First-principles data

CH3CO(ads) → CH3(ads) + CO(ads) on Ru(0001); RPBE//rev-vdW-DF2 (remark: not checked against measurements); reaction energy for separately adsorbed reactants and products -0.65 eV
clean (110) facet of Mo, reaction Mo(cht)(CO)3 → Mo(cht)(CO)3* (between the inhibitors; Mo(cht)(CO)3 = tricarbonyl(cycloheptatriene)molybdenum) at a full inhibitor layer of ethanol (bound by EtOH → C2H5O* + ½ H2; 5.9 per nm²), 1.54 nm² surface unit cell; r2SCAN+rVV10 (remark: not checked against measurements; the inhibitors move aside, over an unknown barrier); ΔE, separated reactants → adsorbed products -2.95 eV